Computed values

Calculations on monoclinic Hf2Zr5N7 (space group C2/m) (C2/m chemical order, 33% hetero-pairs) with PBE yield a V/N of 12.1 Å³/atom.
Calculations on cubic NaSbF6 (space group Fm-3m) with PBE yield a Voigt-Reuss-Hill Poisson ratio ν_VRH of 0.346, a vL (polycrystal) of 3.588 km/s, a transverse elastic wave velocity in the polycrystal of 1.741 km/s and a Debye temperature ΘD from the average sound velocity of 217.6 K.